First-principles data

Sn2RbCsO3 (#166) by WC → electron effective mass m* 0.31 m₀
CdCs2Te2 (#72) by r²SCAN → electron effective mass m* 0.26 m₀